DFT results

bixbyite In2O3(111) ALD starting surface with 3.4 bridging hydroxyls (OH) per nm², reaction O-H* + O-Sn(NMe2)3* → (O)2Sn(NMe2)2* + HNMe2 (later ligand exchange; following O-H* + Sn(NMe2)4 → O-Sn(NMe2)3* + HNMe2; the grafted Sn is bonded to one O of the surface), surface supercell of 1.78 nm² by RPBE//r2SCAN+rVV10 (remark: r2SCAN+rVV10 missed its lab check on barriers; a higher saddle may lie on the way; the saddle covers only a later part of the step) → forward activation energy 0.59 eV, activation energy of the reverse reaction starting from the adsorbed products -0.04 eV
clean NiSi(010) (Pnma setting, b the shortest axis), Cl atom (in Cl4Si2; bonded to Si, and to Si of the surface) of reacted Si2Cl6 (split into Cl4Si2 (on Ni and Si) and 2 × Cl (on Si)), at a coverage of 0.89/nm² by r2SCAN ΔSCF on r2SCAN+rVV10 geometries (remark: its lab check passed, but had no case like this; the thin slab distorts; the surface is metastable, as it has a lower form; other products may be lower) → BE(Cl 2p3/2) relative to the Fermi edge with single-line experimental calibration 199.52 eV
gas-phase reaction NiCp2 + NH3 → NiCp(NH2) + CpH by PBE0-D3(BJ) (remark: not checked against measurements) → ΔH(298 K) of reaction 121.0 kJ mol⁻¹, entropy change of the reaction at 298 K and 1 bar 52 J/(mol K)
sapphire (alumina), C-Zn pair (CAl–ZnAl), defect charge of 0 by r2SCAN → QTAIM charge of a single O atom 2.8 Å away from the defect centre -1.65 e, QTAIM charge of a single O atom 2.9 Å away from the defect centre -1.68 e, QTAIM charge of a single O atom 3.1 Å away from the defect centre -1.58 e, average partial charge from Bader analysis of 3 oxygen atoms 3.4 Å away from the defect center -1.65 e, QTAIM charge of a single Al atom 3.4 Å away from the defect centre 2.53 e, QTAIM charge of a single O atom 3.8 Å away from the defect centre -1.65 e
amorphous SiO2 surface with 4.1 OH groups per nm², band of the Si-O stretch of OH bonded to Si (mixed with the motion of the slab's own bonds; the lower in wavenumber of 2 such; one mode per cell) at the reacting site before the step O-H* + O-Hf(C5H5)(NMe2)2* → (O)2Hf(C5H5)(NMe2)* + HNMe2 (earlier: HfCp(NMe2)3 binds at O-H and loses NMe2 as HNMe2), simulation cell of 1.5 nm² by rev-vdW-DF2 (remark: not checked against measurements; one small patch, and a learned potential made the glass) → per-cell infrared absorption intensity for light polarized normal to the surface 1.2 km/mol
the reaction MoCp(CO)2(NO)(g) + 4/3 O3(g) → Mo(s) + 7 CO(g) + 5/2 H2(g) + 1/2 N2(g) by CCSD(T) with measured sublimation enthalpies → ΔH_rxn(298 K) -8.03 eV
B-substituted wurtzite Al0.75Sc0.25N (8.33% cation-site substitution), (0001) growth plane, +1% biaxial strain, disorder represented by a single quasi-random Al32Sc12B4N48 supercell by LDA (remark: the same calculation in r2SCAN+rVV10 missed its lab check) → kt^2 25.9 %
SiH4/InAs(110), clean surface, molecular adsorption, coverage 0.64 nm⁻² by r2SCAN+rVV10 → net atoms-in-molecules (Bader) charge on the adsorbate -0.01 e, vacuum energy level shift on adsorption -0.16 eV
V2N (divanadium nitride) (space group P-31m, #162), Ru diffusion by exchange with a vacancy, replacing vanadium, with a vanadium-site vacancy as its partner by PBEsol on r2SCAN geometries (remark: not checked against measurements) → solute–vacancy binding energy (positive = attractive) 0.40 eV
splitting of CCHCHCHCCHCHC* into co-products CCHCHCHC* and CHCHC* on the (111) face of rhodium by harmonic transition-state theory on r2SCAN+rVV10//rev-vdW-DF2 (remark: the same calculation in rev-vdW-DF2 missed its lab check on barriers; the slab's lower magnetic state isn't used) → log10 of the forward rate constant in s⁻¹ at 200 °C -0.3, log10 of the forward rate constant in s⁻¹ at 300 °C 2.2, log10 of the forward rate constant in s⁻¹ at 400 °C 4.0, base-10 logarithm of the per-site reverse rate constant in s⁻¹ at 300 °C and unit coverages 2.2
gas-phase reaction ReCp(CO)2(OH2) → ReCp(CO)(OH2) + CO by CCSD(T)//PBE0-D3(BJ) (remark: not checked against measurements) → ΔH_diss(298 K) of the bond 243.9 kJ mol⁻¹
gas-phase addition of HCHO to RuO4 to form RuO2(HCOO)(OH) by PBE0-D3(BJ)//ωB97X-D3(BJ) (remark: not checked against measurements; spin-contaminated; part of the path wasn't followed, so the barrier may be higher) → enthalpy of activation at 298 K (singlet pathway, from separated reactants) 27.3 kJ mol⁻¹